DFT results

ScCu4Al in F-43m, neutral N_{i}, 24 atoms per supercell, pure elements as reference / HSE06 (remark: doubtful: it includes the strain energy of another functional's geometry) / formation energy 0.68 eV
Ta4NbMo5 in P4/mmm / r²SCAN+D3(BJ)-ATM+SOC / density of states within about 0.2 eV of the Fermi level 0.658 states/eV per atom
V2Al3 in C2/m, neutral Vac_{Al} (12-fold site), 30-atom cell, V-rich growth conditions / PBEsol / formation energy 1.98 eV
tetragonal LaVO4 in I41/amd, Fe substituting for V, 1 in 6 / LDA / net spin moment of the cell 3 μB / largest spin moment on one atom 2.150 μB
CoNiCu3 in R3m / HISS / computed band gap 0.00 eV
NbMo2Se4Te2, isolated sheet / WC / density of states within about 0.4 eV of the Fermi level 0.497 states/eV per atom
Y4RhAl in F-43m, Ag substituting for Rh, 1 in 4 / r2SCAN / substitution energy 1.70 eV
LaScNi2Sn2(10-10) surface in P-3m1, thickness t = 11.5 Å / PBEsol / surface energy 1.72 J/m2
Pb7Sn2 in P-31m / HSE06 / density of states within about 0.4 eV of the Fermi level 0.430 states/eV per atom
Sr5BiAs2 in I4/mcm, neutral V_{As}, 32-atom simulation cell / r2SCAN / density of states within about 0.4 eV of the Fermi level 0.325 states/eV per atom
ZnCd2In3P3Se3 in Cm / r2SCAN / volume 26.1 Å³/atom
Ca2Ni in Pnma, (010) surface, 5.9 Å film / HSE12s / computed band gap 0.00 eV